Calculated properties

## Fe-Co-Pt compound FeCo2Pt6 [Fmmm, no. 69]
DFT-r2SCAN results
incompressibility: 235 GPa